First-principles data

compound & system & functional & remark & electronic energy of the fourth transition state relative to the separated reactants (Si-N breaks) [kJ/mol] & electronic energy of the product complex relative to the separated reactants [kJ/mol] \\
\hline
splitting of the Si–N linkage of Si(NH2)F2-N(SiH3)2 (a molecular model of silicon nitride) by a pair of HF molecules in aqueous media & 3 further explicit waters, etchant at 1 mol/L, its parts already together, associative path & ωB97M-V/SMD//B3LYP-D4 & this method missed its lab check & -143.6 & -196.2 \\